optPBE-vdW gives Ta2O5 (#65) (at 9 GPa) (remark: without LO-TO splitting) an ω_max(Γ) of 899 cm^-1.
r2SCAN predicts that In5AlAs6 (#146) has a minimum optical phonon frequency ω_min at the Γ point (imaginary modes negative) of 45.16 cm^-1.
HSE06+D3(BJ) predicts that PtGe3S4Se2Te2 (P1) has an enthalpy of formation of -0.30 eV atom⁻¹.
LDA gives IrCo2Si3 (P4/mmm) an enthalpy of formation of -0.48 eV atom⁻¹.
r2SCAN gives InP (#136) a calculated min. direct gap of 1.168 eV. Measurements on InP (F-43m) find a band gap of 1.35 eV (300 K).
r2SCAN+rVV10 predicts that YNi3Cu2 (P6/mmm) (-0.75% biaxial strain in the (0001) plane) has a density of states within about 0.2 eV of the Fermi energy of 0.639 states/eV per atom, an elastic strain energy of 1.353 meV atom⁻¹ and a mean in-plane stress (negative in compression) of -2.234 GPa.
HSE06 predicts that Mg5Ag3 (#65) has a density of states within about 0.2 eV of the Fermi energy of 0.254 states/eV per atom.
PBEsol gives Ba2HfTaO6 (#225) (remark: without LO-TO splitting) an ω_max(Γ) of 777 cm^-1.
r2SCAN+rVV10 gives Ba2Ag5BiSe5S (#8) a calculated min. direct gap of 1.298 eV.
PET-OMat-S (machine-learned potential) predicts that VTiSiC3 (P3m1) has a cell volume per atom of 11.8 Å³/atom.
PBEsol+SOC gives Li3H3ICl2Br3 (#8) (remark: doubtful: it includes the strain energy of another functional's geometry) a mixing enthalpy with respect to Cm LiHClBr and Cm LiHIBr of 4.589 meV atom⁻¹.
r2SCAN gives KSnGaF6 (P312) a mh* (harmonic average over directions) of 1.179 m0.
mBEEF gives NaLiRaSnSe4 (I-4) an enthalpy of formation of -1.28 eV atom⁻¹.
LDA predicts that B1 TaC (-1.5% uniaxial strain along [111]) has a minimum optical phonon frequency ω_min at the Γ point (imaginary modes negative) of 576.5 cm^-1.
MS2 gives LaYAgZn (F-43m) a density of states within about 0.2 eV of the Fermi energy of 0.964 states/eV per atom and an average Fermi velocity of 3.217 10⁵ m/s.
MACE-MPA-0 (machine-learned potential) predicts that Ca4La2AlInO2 (#139) has an enthalpy of formation of -1.43 eV atom⁻¹.
GLLB-SC predicts that MgCd2S3 (#156) (+2.4% biaxial strain in the (0001) plane) has a mh* (harmonic average over directions) of 0.499 m0.
PBEsol gives Mo3Rh2Co (#187) a polycrystalline transverse sound velocity of 3.053 km/s and a Debye characteristic temperature from elastic data of 425.3 K.
rVV10 predicts that SnSe (#186) has a minimum optical phonon frequency ω_min at the Γ point (imaginary modes negative) of 21.57 cm^-1.
HSE06 gives half-Heusler MnCoTe a total magnetic moment per atom of 1.33 μ_B/atom.
r2SCAN+D3(BJ) gives MgZnPb2Br8 (C2/m) (-3% uniaxial strain along [010]) (remark: without LO-TO splitting) an ω_max(Γ) of 235 cm^-1.
HSE06 gives KBaHgSb (#216) a calculated E_gap of 1.26 eV.
PBEsol gives MgAgAl4 (#12) (+0.8% biaxial strain in the (001) plane) a density of states within about 0.2 eV of the Fermi energy of 0.374 states/eV per atom, an elastic strain energy of 0.823 meV atom⁻¹ and a mean in-plane stress (negative in compression) of 0.843 GPa.
HSE06 predicts that BaCd2O3 (Immm) has an enthalpy of formation of -1.48 eV atom⁻¹.
PBE0 predicts that HgGaAlTe2SSe (P1) (remark: doubtful: it includes the strain energy of another functional's geometry) has a mixing enthalpy with respect to P1 HgGaAlS3Se and P1 HgGaAlTe3Se of 12.37 meV atom⁻¹.
r2SCAN gives Zr3GeO8 (#121) (+1% biaxial strain in the (110) plane) (remark: without LO-TO splitting) an ω_max(Γ) of 759 cm^-1.
AM05 gives Y6NiPdAg4 (#12) (remark: doubtful: it includes the strain energy of another functional's geometry) an enthalpy of formation of -0.39 eV atom⁻¹.
PET-OMat-S (machine-learned potential) predicts that TiV2MoO6 (#146) (+2.4% biaxial strain in the (11-20) plane, other dimensions held) (remark: without LO-TO splitting) has an ω_max(Γ) of 602 cm^-1.
TM gives MnFe7 (Fm-3m) a density of states within about 0.2 eV of the Fermi energy of 1.055 states/eV per atom, an electron spin polarization in an energy window around EF of -55.27 % and a largest local magnetic moment (spin contribution) of 3.090 Bohr magnetons.
PBEsol predicts that Ni2GaZn (#194) has a c33 of 266.9 GPa, a c44 of 35.19 GPa, a Hill-averaged Poisson ratio of 0.334, a longitudinal wave speed cL in a polycrystal of 5.189 km/s, a polycrystalline transverse sound velocity of 2.593 km/s and a Debye characteristic temperature from elastic data of 372.4 K.
mBEEF predicts that CsPd2H (#227) has an enthalpy of formation of -0.14 eV atom⁻¹.
r2SCAN predicts that Ga2NAs (P3m1) (+0.5% biaxial strain in the (0001) plane) has a ρ × λ parallel to the c axis of 108.8 10⁻¹⁶ Ω m², an elastic strain energy of 0.567 meV atom⁻¹ and a mean in-plane stress (negative in compression) of 1.040 GPa.